r2SCAN+rVV10 run on HfO₂ (amorphous, 6.7 surface F per nm²), surface Hf atom (bonded to 3 O and 3 F, and to O of the adsorbate; 2.7 Å below the adsorbate-free surface's top heavy atom) beside intact adsorbed acetic acid, adsorbate coverage of 0.84 per nm² (remark: one small patch, and a learned potential made the glass; the surface is metastable, as it has a lower form; at best metastable, as a reacted form is lower; a bond of the surface opens) finished: shortest bond length Hf-O = 1.98 Å, longest bond length Hf-O = 2.04 Å, shortest bond length Hf-F = 2.21 Å, longest bond length Hf-F = 2.24 Å, bond length Hf-O (to the adsorbate) = 2.13 Å